Computed values

Task: estimate the DFT-r2SCAN result for Al$_{4}$MgRh$_{5}$ (space group P4/mmm).
Answer: electronic DOS at the Fermi energy 0.15 per eV per atom

Q: What does r²SCAN+U give for Ca$_{2}$F$_{8}$U (space group I4/mmm)?
A: The local magnetic moment on U is 1.71 μ_B.